First-principles data

At the HSE06 on r²SCAN geometries level, an In atom (bonded to 5 O; 3.81 Å from the defect) at interstitial H (charge -1; as H on metal; nearest metals In at 2.0 Å, In at 2.0 Å, Zn at 2.4 Å, Zn at 2.9 Å and In at 3.1 Å) in InGaZnO4 (amorphous, low density, 5.53 g/cm³) (remark: such values missed their lab check, which had only other elements; a learned potential made the glass; usually not the lowest form at this charge) shows a ¹¹⁵In NMR quadrupolar coupling parameter C_Q of 204 MHz.